Simulation summary

LDA gives orthorhombic ordered Si0.5Ge0.5 (space group #51) (-1% biaxial strain parallel to (100)) a computed direct band gap of 0.365 eV.

PBE predicts that cubic intermetallic Ag3Bi (space group #221) has a bulk modulus of 72 GPa.